Simulation summary

(11$\bar{2}$0)-oriented Sc$_2$GeTe surface in R3m, film thickness 5.9 Å by HSE → valence band maximum below the vacuum level 3.98 eV
Hf$_2$PtSe$_3$Te$_3$ in Cm, two-dimensional crystal, 2-layer by rVV10 → electron affinity χ 4.66 eV
LaRu$_2$Sb$_2$, slab model of the (101) surface, thickness: approx. 8 Å, indexing: ordered cell by HSE → DOS near E$_F$ (about ±0.2 eV) 0.556 states/eV per atom
TiVS3 in P21/m, (100) surface, 11.4 Å film by r²SCAN (remark: doubtful) → DOS near E$_F$ (about ±0.2 eV) 0.338 states/eV per atom, spin polarisation of the electronic states near the Fermi level -0.74 %, largest local magnetic moment (spin contribution) 1.623 Bohr magnetons
Zr$_4$CN in I4$_1$md by r²SCAN → mean atomic volume 16.6 Å^3/atom
W$_2$TiMoSi$_4$ in Pmm2, Cr$_\text{W}$ (site 3 of 4), sublattice concentration 1/8 by HSE → DOS near E$_F$ (about ±0.4 eV) 0.346 states/eV per atom
Sr$_2$ScPt$_4$Zn$_3$ in P$\bar{4}$m2, Zn$_\text{Sc}^{0}$, 40-atom supercell, referenced to the pure elements by vdW-DF3-opt2 (remark: doubtful: it includes the strain energy of another functional's geometry) → formation enthalpy 0.92 eV
Hf4ZrC4N in R3m, Sn substituting for Zr, 1 in 4 by r2SCAN+SOC → DOS near E$_F$ (about ±0.4 eV) 0.147 states/eV per atom
Mg$_2$Cd$_3$Se$_2$Te$_3$ in I$\bar{4}$m2 by GGA-PBEsol → formation energy from the elements -0.62 eV/atom
MgIn$_2$Se$_4$ in P$\bar{4}$2m, Br$_\text{Se}$, sublattice concentration 1/16 by OFR2 → calculated largest energy gap near the Fermi level 1.172 eV, calculated HOMO-LUMO energy gap ΔE$_{HL}$ 0.000 eV
Ga$_5$Al$_2$Sb$_7$ in P1, V$_\text{Sb}^{0}$ (site 3 of 4), supercell of 28 atoms by HSE → calculated HOMO-LUMO energy gap ΔE$_{HL}$ 0.000 eV
Si35C33O2 in P1, middle pair by CAM-B3LYP (remark: doubtful: the cells may differ in a second way, such as a distortion that only some of them made, so their differences needn't come from the stated change) → calculated largest energy gap near the Fermi level 2.652 eV, calculated HOMO-LUMO energy gap ΔE$_{HL}$ 2.652 eV
CuAlTe$_2$ in P3m1 by PET-OMat-S (machine-learned potential) → mean atomic volume 28.2 Å^3/atom
Au6Cu5In, (001) film, about 13 Å thick ({110} on the underlying cubic axes) by HSE → DOS near E$_F$ (about ±0.2 eV) 0.214 states/eV per atom
(100)-oriented Fr$_2$NbSeBr$_5$ surface in I4mm, film thickness 11.3 Å by HSE12 → calculated minimum direct band gap 2.761 eV
(100)-oriented Ba$_2$AgSbO$_6$ surface in I4/m, film thickness 8.4 Å by HSE03 → valence band maximum below the vacuum level 6.36 eV
AgCu$_2$PS$_4$ in Pmn2$_1$, Ni$_\text{Ag}$, sublattice concentration 1/4 by r²SCAN → total spin moment m$_s$ of the cell 1 Bohr magnetons, largest local magnetic moment (spin contribution) 0.843 Bohr magnetons
Ga$_2$AlAs$_3$ in C2 by GGA-PBEsol → m$_h$* (harmonic average over directions) 0.126 m_e, VRH shear modulus G 41.84 GPa, VRH-averaged elastic modulus E 104.8 GPa, Poisson's ratio (Voigt–Reuss–Hill average) 0.252, hardness (Vickers, empirical estimate) 6.318 GPa
WRuCu$_2$Al$_6$ in Amm2 by r²SCAN → a 4.313 Å, unit-cell parameter b 4.274 Å, c 15.18 Å, D$_{calc}$ 6.814 g/cc, average nearest-neighbour interatomic distance 2.548 Å, minimum interatomic distance 2.466 Å
Zr2TaSiC4 in P3m1 by PET-MAD-S 1.6 (machine-learned potential) → mean atomic volume 14.3 Å^3/atom
AgCuAl$_2$Se$_4$ in Amm2 by r²SCAN → Θ$_D$ (elastic) 248.5 K
WNi$_9$Sn$_2$ in P4/mmm by HSE03 → DOS near E$_F$ (about ±0.4 eV) 0.599 states/eV per atom
Ba2FeNbO6 in Fm-3m by vdW-DF-C09 (remark: not the ground state) → largest local magnetic moment (spin contribution) 4.010 Bohr magnetons
(010)-oriented CsK$_2$Br$_3$ surface in Immm, film thickness 6.9 Å by r²SCAN → calculated band-gap energy 5.05 eV